Calculated properties

We ran HSE06 on Re2ZnO8 (P-3m1) and found that its mean hole mass within the layers in HSE06 is 3.66 mₑ.